We ran DFT (r2SCAN) on Li2MgTiSe4 [P2/m] and found that its mean distance between the titanium site and the 6 closest atoms is 2.593 angstrom.
When Rb (rubidium) [Fddd] is calculated with WC (remark: doubtful: it includes the strain energy of another functional's geometry), the energy relative to the body-centred cubic (bcc) structure is 57.91 meV/atom.